a-SiO2 surface at a coverage of 4.1 OH/nm², band of the O-H stretch of OH bonded to Si (2 modes per cell) at the reacting site after the step O-H* + O-Ru(C5H5)* → (O)2Ru* + CpH (earlier: RuCp2 binds at O-H and loses Cp as CpH), in-plane cell area of 1.5 nm²
functional: DFT (PBEsol)
remark: one small patch, and a learned potential made the glass; the product may have lower forms
average length of the bonds undergoing the stretching vibration: 0.970 angstrom